[DFT (r2SCAN)] Pb₂(CO₃)F₂ (space group No. 60): square root of the per-axis mean-square displacement (MSD) of Pb at 298 K = 0.111 angstrom, square root of the per-axis mean-square displacement (MSD) of C at 298 K = 0.112 angstrom, square root of the per-axis mean-square displacement (MSD) of O at 298 K = 0.147 angstrom, square root of the per-axis mean-square displacement (MSD) of F at 298 K = 0.131 angstrom
[r2SCAN and HSE06] CsRe(H₃PO₄)(HPO₄)₂ (space group No. 2): frequency of the strongest IR mode = 2854 cm-1, I_IR of the strongest band = 4746 km/mol, total infrared absorption intensity = 29752 km/mol, highest LO frequency of the IR-active modes = 3344 cm-1
[HSE06+SOC] BaCaGe (space group No. 62), hole transport: thermoelectric power at 600 K and a carrier density of 1e+18 cm⁻³ = 611 uV/K, thermoelectric power at 600 K and a carrier density of 1e+19 cm⁻³ = 479 uV/K, thermoelectric power at 600 K and a carrier density of 1e+20 cm⁻³ = 283 uV/K, thermoelectric power at 600 K and a carrier density of 1e+21 cm⁻³ = 116 uV/K
[r2SCAN and r2SCAN+rVV10] Ga₂AlSb₃ (space group No. 119): static dielectric constant ε_0 = 14.4
[DFT (r2SCAN)] La₄TiO₄Se₄ (space group No. 12) (remark: has imaginary modes): ε_inf = 6.73, refractive index n = 2.60, birefringence magnitude = 0.563, normal-incidence reflectivity from ε_∞ = 0.197, electronic part of the polarisability (α_el) = 45.1 Å³ per formula unit, highest LO frequency of the IR-active modes = 611 cm-1
[r2SCAN+SOC] YMgIn (space group P-62m), electrons (remark: The undoped crystal's own electrons and holes change the coefficient by 10 μV/K or more up to 10²¹ per cm³ at 300 K, up to 10²¹ at 600 K and up to 10²¹ at 900 K, and the second set's often at heavier doping and lower temperature too. Those values hang on the overlap, and on giving electrons and holes the same relaxation time. r2SCAN can close a real gap. HSE06 gives these bands no gap): thermoelectric power at 600 K and a carrier density of 1e+18 cm⁻³ = -24 uV/K, thermoelectric power at 600 K and a carrier density of 1e+19 cm⁻³ = -25 uV/K, thermoelectric power at 600 K and a carrier density of 1e+20 cm⁻³ = -26 uV/K, thermoelectric power at 600 K and a carrier density of 1e+21 cm⁻³ = -35 uV/K
[DFT (r2SCAN)] Y₆In₃O₂ (space group No. 139): phonon energy at 50% accumulation of the 77 K electrical resistivity = 11 meV
[r2SCAN+rVV10] ordered CdTe₀.₇₅S₀.₂₅ (space group No. 31): S rms displacement from equilibrium along a, ⟨u_a²⟩^(1/2), at 298 K = 0.128 angstrom, u_rms(S) along b at 298 K = 0.130 angstrom, 298 K rms displacement ⟨u_c²⟩^(1/2) of sulfur atoms = 0.130 angstrom
[r2SCAN+SOC] K₂ZrSi₃O₉ (space group No. 176), hole transport (remark: The holes are so heavy that they may hop rather than move in bands, which the calculation assumes): thermoelectric power at 900 K and a carrier density of 1e+18 cm⁻³ = 867 uV/K, thermoelectric power at 900 K and a carrier density of 1e+19 cm⁻³ = 669 uV/K, thermoelectric power at 900 K and a carrier density of 1e+20 cm⁻³ = 471 uV/K, thermoelectric power at 900 K and a carrier density of 1e+21 cm⁻³ = 272 uV/K
[r2SCAN+rVV10] Sc₂GeBr₂ (space group No. 166): average second-order on-site IFC of Sc atoms = 114 N/m, average second-order on-site IFC of Ge atoms = 146 N/m, average second-order on-site IFC of Br atoms = 64 N/m
[DFT (r2SCAN)] Na3VO3S (space group R3c): longitudinal e_max = 0.13 C/m², maximum d_33 over all directions = 2.9 pC/N, max. shear d coefficient = 5.0 pC/N, hydrostatic d coefficient magnitude = 0.8 pC/N, highest longitudinal piezoelectric coefficient g = 47.7 mV m/N, (k_t²)_max = 0.4 %
[r2SCAN+U] Ba2V2O5 (space group P4/mmm): volume per atom = 14.3 Å³/atom
[DFT (r2SCAN)] garnet-type Ca₃Ga₂Ge₃O₁₂: electron–LO-phonon coupling constant α_e = 1.54, electron polaron binding energy = 114 meV, electron effective mass including polaronic renormalisation = 0.47 m_0, Fröhlich α (holes) = 4.90, h⁺ polaron binding energy = 379 meV, hole polaron effective mass = 14 m_0
[r2SCAN+U] MgV₂O₅ (space group No. 63), at 300 K: median free path of the heat carriers = 29 nm, median velocity of the phonons responsible for heat conduction = 3.5 km/s, median lifetime of heat-carrying phonons = 7.0 ps
[PBEsol+SOC] TiAl3-type TaGa₃: ω_p = 2.2 eV, v_F,rms = 0.43 ×10⁶ m/s, density of states at the Fermi level for both spins = 0.16 per eV per atom, EPC constant λ = 0.15, transport EPC parameter = 0.16, energy below which phonons contribute 50% of the transport coupling constant λ_tr = 15 meV
[r2SCAN+SOC] Ag₄SiO₄ (space group No. 86) (remark: The undoped crystal's own electrons and holes change the coefficient by 10 μV/K or more up to 10¹⁸ per cm³ at 900 K, and the second set's often at heavier doping and lower temperature too. Those values hang on the gap, and on giving electrons and holes the same relaxation time. r2SCAN usually makes a gap too narrow. HSE06 gives these bands a gap of 1.84 eV): S_undoped(600 K) with DOS scattering = -683 uV/K, S_undoped(900 K) with DOS scattering = -504 uV/K
[HSE06+SOC] BiNbO4 (space group C2/c), electrons: thermoelectric power at 300 K and a carrier density of 1e+18 cm⁻³ = -661 uV/K, thermoelectric power at 300 K and a carrier density of 1e+19 cm⁻³ = -463 uV/K, thermoelectric power at 300 K and a carrier density of 1e+20 cm⁻³ = -270 uV/K, thermoelectric power at 300 K and a carrier density of 1e+21 cm⁻³ = -107 uV/K
[DFT (r2SCAN)] NH4B3O5 (space group C2/c): mean vibrational wavenumber of the N sublattice = 637 cm-1, mean vibrational wavenumber of the H sublattice = 1739 cm-1, mean vibrational wavenumber of the B sublattice = 873 cm-1, mean vibrational wavenumber of the O sublattice = 590 cm-1
[DFT (PBEsol)] HoVB₄ (space group No. 55): Tc for a Coulomb pseudopotential of 0.10 with 4f moments neglected = 0.00 K, Tc for a Coulomb pseudopotential of 0.16 with 4f moments neglected = 0.00 K
[DFT (r2SCAN)] AgB₃O₅ (space group No. 33): static dielectric constant ε_0 = 7.5
[DFT (r2SCAN)] Ba₂SrSi₆O₁₂N₂ (space group No. 147): average second-order on-site IFC of Ba atoms = 76 N/m, average second-order on-site IFC of Sr atoms = 86 N/m, average second-order on-site IFC of Si atoms = 726 N/m, average second-order on-site IFC of O atoms = 324 N/m, average second-order on-site IFC of N atoms = 493 N/m
[r2SCAN+rVV10] Ba2ZnSb2 (space group Ibam): Sb rms displacement from equilibrium along a, ⟨u_a²⟩^(1/2), at 298 K = 0.110 angstrom, u_rms(Sb) along b at 298 K = 0.107 angstrom, 298 K rms displacement ⟨u_c²⟩^(1/2) of antimony atoms = 0.103 angstrom
[DFT (r2SCAN)] SrZrO₃ (space group No. 99): frequency of the strongest IR mode = 561 cm-1, I_IR of the strongest band = 1933 km/mol, total infrared absorption intensity = 6473 km/mol, highest LO frequency of the IR-active modes = 759 cm-1
[DFT (r2SCAN)] Ni2PdSb6 (space group P-31m): EPC constant λ = 0.24, Σλ_ν/λ for the three lowest phonon branches (ν = 1–3) = 27 %, superconducting critical temperature T_c = 0.00 K, anisotropic superconducting transition temperature = 0.00 K, Sommerfeld constant γ including the electron-phonon factor (1 + λ) = 9.6 mJ/(K² mol of formula units), density of states at the Fermi level for both spins = 0.36 per eV per atom
[r2SCAN+SOC] NaInO2 (space group R-3m), holes: thermoelectric power at 900 K and a carrier density of 1e+18 cm⁻³ = 937 uV/K, thermoelectric power at 900 K and a carrier density of 1e+19 cm⁻³ = 739 uV/K, thermoelectric power at 900 K and a carrier density of 1e+20 cm⁻³ = 540 uV/K, thermoelectric power at 900 K and a carrier density of 1e+21 cm⁻³ = 342 uV/K
[DFT (r2SCAN)] BaPtV₂O₈ (space group No. 12): calculated E_g^dir = 2.25 eV, calculated E_g (with SOC) = 2.02 eV
[r2SCAN+rVV10] Bi₃Se₄Br (space group No. 12): specific heat c_v at 298 K = 0.190 J/g·K
[r2SCAN and r2SCAN+rVV10] C₈H₁₄O₁₂Sr₂ (space group No. 14): ε_inf = 2.50, phonon contribution to the static permittivity = 2.59, refractive index n = 1.58, birefringence magnitude = 0.054, normal-incidence reflectivity from ε_∞ = 0.051, electronic part of the polarisability (α_el) = 26.8 Å³ per formula unit
[hybrid DFT (HSE06)] BaHf(PO4)2 (space group C2/m): ε_inf = 2.72, refractive index n = 1.65, birefringence magnitude = 0.019, normal-incidence reflectivity from ε_∞ = 0.060, electronic part of the polarisability (α_el) = 15.6 Å³ per formula unit
[r2SCAN+rVV10] ordered Ba₀.₅Sr₀.₅Te (space group No. 166), at 300 K: phonon frequency below which 50% of the heat is carried = 53 cm-1, phonon frequency below which 90% of the heat is carried = 90 cm-1
[DFT (r2SCAN)] BaNiZn2 (space group Cmcm): superconducting critical temperature T_c at μ* = 0.10 = 1.0 K, superconducting critical temperature T_c at μ* = 0.16 = 0.24 K
[r2SCAN+U] GeVO₄ (space group No. 109), at 300 K: phonon frequency below which 50% of the heat is carried = 105 cm-1, phonon frequency below which 90% of the heat is carried = 276 cm-1